We ran r2SCAN+SOC on WMoN (P4/nmm) and found that its ΔEf is -0.16 eV/atom. When HgPdAu6 (I4/mmm) is calculated with SCAN (remark: doubtful: it includes the strain energy of another functional's geometry), the ΔEf is -0.04 eV/atom. When Ga7N3SbAs3 (R3) is calculated with DFT (LDA) (remark: doubtful: it includes the strain energy of another functional's geometry), the ΔEf is -0.33 eV/atom. We ran DFT-r2SCAN on Sc2ZrO (P63/mmc) and found that its ΔEf is -1.60 eV/atom.